crystal  symmetry  functional  unscreened plasma frequency [eV]  r.m.s. Fermi speed [×10⁵ m/s]  electrical resistivity times electron MFP [×10⁻¹⁶ Ω m²]  minimum unscreened plasma frequency [eV]  maximum plasma frequency [eV]  ρλ along the most favorable axis [×10⁻¹⁶ Ω m²]
Hf2ZnGe2  C2/m  r2SCAN meta-GGA  2.35  4.18  42.0  1.95  2.72  31.6
Ir3PdAl4  P4/mmm, tetragonal  r2SCAN meta-GGA  4.27  6.06  18.1  3.86  4.46  16.6
Y5PtTe4  I4/mmm  r2SCAN+rVV10  2.96  4.53  27.8  1.35  3.50  20.6
Li5Sn2  R-3m, rhombohedral  r2SCAN meta-GGA  4.24  8.93  25.0  3.89  4.40  23.7